Simulation summary

Task: estimate the r2SCAN+rVV10 result for Tl(0001)/W-terminated W2B(001).
Answer: work of separation W_sep 2.07 J/m², work of adhesion (limited to the metal's work of cohesion) 0.94 J/m², θ_c 0 ° and interfacial spacing d 2.52 Å

Task: estimate the r2SCAN+rVV10 result for Si3Ge(112) [diamond structure (110)] grown on GdAlO3(001).
Answer: work of separation W_sep 2.01 J/m², minimum atom–atom distance between film and substrate 1.77 Å and interface dipole barrier 2.27 eV

Q: What does r2SCAN+rVV10 give for Zr3Al3C5(0001) grown on KMgF3(100)?
A: The minimum atom–atom distance between film and substrate is 1.89 Å and the interface dipole barrier is 1.68 eV.

Q: What does r2SCAN+rVV10 give for TiSi2(010) (Cmcm) grown on ScNbO4(010) (remark: this method failed a lab check: work of separation)?
A: The work of separation W_sep is 2.12 J/m².